Calculated properties

## H-decorated V_O near the interface between SiO2 and the polar GaN surfaces, 1.4 Å into the amorphous SiO2 from interface 2, the N face, (000-1), of GaN against SiO2
TASK results
remark: one site in one model; a metastable level in HSE06; the passivant doesn't stay bonded at the defect; a nearby site is lower; a lower state of another sort isn't counted; includes a wider rearrangement of the stack; the same calculation in HSE06 missed its lab check
E(+3/+2) − E_V, with E_V of GaN: 2.11 eV

## an N vacancy near the interface of Si3N4 on GaN(1-100), 3.4 Å into the GaN from interface 2, at a site bonded to 4 Ga
r2SCAN meta-GGA results
remark: one site in one model; the same calculation in HSE06 missed its lab check
E(+1/0) − E_V, with E_V of GaN: 2.19 eV